Crystal; Case; Functional; Remark; Result
F at a subsurface interstitial site of W(110); the most weakly bound atom of an adsorbed layer of 5.3 F atoms/nm² (3 per cell), with the others left on the surface, most stable site up to 2.15 Å deep; rev-vdW-DF2; -; "largest displacement of a host atom (in the cell, from all its F atoms together) 0.67 Å; strain energy of the host lattice (in the cell, from all its F atoms together) 3.19 eV"
subsurface interstitial Cl under the Si-terminated tetragonal WSi2(112) surface; 1.2 Cl atoms/nm², most stable site 2.15 to 4.3 Å deep; rev-vdW-DF2; metastable, as a structure with a displaced host atom lies lower; "largest displacement of a host atom 0.62 Å; strain energy of the host lattice 4.84 eV"
subsurface interstitial P under the Si-terminated tetragonal MoSi2(112) surface; 1.2 P atoms/nm², most stable site up to 2.15 Å deep; rev-vdW-DF2; "a host atom moved far off its site; metastable, as a structure with a displaced host atom lies over 1 eV lower"; "largest displacement of a host atom 1.22 Å; strain energy of the host lattice 4.67 eV"
subsurface interstitial N under the Ni/Si-terminated NiSi(111) surface; axes b < a < c, the most weakly bound atom of an adsorbed layer of 5.2 N atoms/nm² (4 per cell), with the others left on the surface, most stable site up to 2.15 Å deep; rev-vdW-DF2; the layer reconstructs the surface, and other reconstructions may be lower; "largest displacement of a host atom (in the cell, from all its N atoms together) 1.55 Å; strain energy of the host lattice (in the cell, from all its N atoms together) 2.74 eV"
O at a subsurface interstitial site of Rh(100); the most weakly bound atom of an adsorbed layer of 10.4 O atoms/nm² (6 per cell), with the others left on the surface, most stable site up to 2.15 Å deep; rev-vdW-DF2; the layer reconstructs the surface, and other reconstructions may be lower; "largest displacement of a host atom (in the cell, from all its O atoms together) 1.54 Å; strain energy of the host lattice (in the cell, from all its O atoms together) 2.53 eV"
atomic F on the Al/Rh-terminated RhAl(110) surface; 1.3 F atoms/nm², most stable site; rev-vdW-DF2; has an imaginary mode, so a lower structure may lie near; "largest displacement of a host atom 0.27 Å; strain energy of the host lattice 0.15 eV"
subsurface interstitial B under the Ru/Si-terminated CsCl-type RuSi(110) surface; 1.4 B atoms/nm², most stable site up to 2.15 Å deep; rev-vdW-DF2; a host atom moved far off its site; "largest displacement of a host atom 1.29 Å; strain energy of the host lattice 1.90 eV"
the transition state for diffusion of C into the Si-terminated IrSi(011) surface; axes b < a < c, 1.3 C atoms/nm², between its most stable site on the surface and that up to 2.15 Å deep; rev-vdW-DF2; -; "largest displacement of a host atom 0.96 Å; strain energy of the host lattice 1.98 eV"
adsorbed F atom on CoSi2(111) with Si termination; 2.0 F atoms/nm², most stable site; rev-vdW-DF2; -; "largest displacement of a host atom 0.07 Å; strain energy of the host lattice 0.09 eV"
subsurface interstitial P under the Si-terminated C54-TiSi2(111) surface; axes a < b < c, 1.5 P atoms/nm², most stable site 2.15 to 4.3 Å deep; rev-vdW-DF2; "the clean surface is partly reconstructed; metastable, as a structure with a displaced host atom lies over 1 eV lower"; "largest displacement of a host atom 0.93 Å; strain energy of the host lattice 3.43 eV"
N(ads) on the Ir (111) facet; the most weakly bound atom of an adsorbed layer of 10.3 N atoms/nm² (6 per cell), with the others left on the surface, most stable site; rev-vdW-DF2; metastable, as a structure with two adatoms bonded lies lower; "largest displacement of a host atom (in the cell, from all its N atoms together) 0.20 Å; strain energy of the host lattice (in the cell, from all its N atoms together) 0.98 eV"
TS for C penetration into the Al/Ni-terminated NiAl(110) surface; 1.4 C atoms/nm², between its most stable site on the surface and that up to 2.15 Å deep; rev-vdW-DF2; -; "largest displacement of a host atom 0.66 Å; strain energy of the host lattice 1.17 eV"